First-principles data

Calculations on a Nb-for-Sn substitution (Nb_{Sn}) in SnSi₂Ge₃ in P2₁, No. 4 (1 in 4) with HSE06 (remark: doubtful: it includes the strain energy of another functional's geometry) yield an energy of substitution of 2.48 eV. With HSE06, we obtain for Co substituting for Fe in FeCu4S4 in I-42m (1 in 4) (remark: doubtful: it includes the strain energy of another functional's geometry) an energy of substitution of 0.79 eV. Calculations on an Au-for-Sn substitution (Au_{Sn}) in Ag₂SnSiTe₄ in Fmm2, No. 42 (1 in 4) with PBEsol (remark: doubtful) yield an energy of substitution of 0.39 eV. With HSE06, we obtain for a Pb-for-P substitution (Pb_{P}) in Ru₂As₃P in Pm, No. 6 (1 in 4) (remark: doubtful: it includes the strain energy of another functional's geometry) an energy of substitution of 2.82 eV. With LDA, we obtain for a Sb-for-Y substitution (Sb_{Y}) in tetragonal YNbO₄ (1 in 8) (remark: doubtful: it includes the strain energy of another functional's geometry) an energy of substitution of 7.16 eV. With HSE06, we obtain for a S-for-O substitution (S_{O}) (site 6 of 8) in HfSnGe₂O₈ in Pm, No. 6 (1 in 32) (remark: doubtful: it includes the strain energy of another functional's geometry) an energy of substitution of 4.08 eV. Calculations on a Pd-for-Hf substitution (Pd_{Hf}) in cubic Hf₃N₄ (1 in 12) with PBEsol yield an energy of substitution of 7.82 eV. With PET-OMat-S (machine-learned potential), we obtain for a Pt-for-Ag substitution (Pt_{Ag}) (site 3 of 5) in Ag₅In₃ in P3m1, No. 156 (1 in 20) an energy of substitution of 0.19 eV. Calculations on an Ag-for-Pd substitution (Ag_{Pd}) in Cu3Au-type PdCu₃ (1 in 8) with r2SCAN yield an energy of substitution of 0.65 eV. With r2SCAN, we obtain for Se substituting for O (site 3 of 3) in WPO5 in C2/c (1 in 20) an energy of substitution of 3.98 eV. Calculations on a F-for-O substitution (F_{O}) (site 1 of 4) in CdSn₃O₄ in P2₁/m, No. 11 (1 in 16) with SevenNet-0+D3(BJ) (machine-learned potential) (remark: doubtful: it relaxed to a cell whose proportions differ from the given one's by over 8%) yield an energy of substitution of -1.43 eV. With LDA, we obtain for an Ag-for-Cu substitution (Ag_{Cu}) in TaNb₄Cu₄Si₄ in I4/m, No. 87 (1 in 8) (remark: doubtful: it includes the strain energy of another functional's geometry) an energy of substitution of 0.93 eV. With rVV10, we obtain for a Bi-for-Se substitution (Bi_{Se}) in ZrPtS₂Se₂ in P3̄m1, No. 164 (1 in 8) an energy of substitution of 0.87 eV. With r²SCAN+rVV10, we obtain for a Sn-for-Pb substitution (Sn_{Pb}) (next to 3 Se) in PbCdSeTe in P1, No. 1 (1 in 9) an energy of substitution of 0.18 eV. Calculations on a Si-for-Zn substitution (Si_{Zn}) in kesterite-type Cu₂ZnSnS₄ (1 in 4) with r2SCAN (remark: doubtful) yield an energy of substitution of 2.63 eV. With N12, we obtain for a Zn-for-Pd substitution (Zn_{Pd}) (site 4 of 5) in MnPd₁₄Cu in P4/mmm, No. 123 (1 in 28) (remark: doubtful: it includes the strain energy of another functional's geometry) an energy of substitution of -1.24 eV.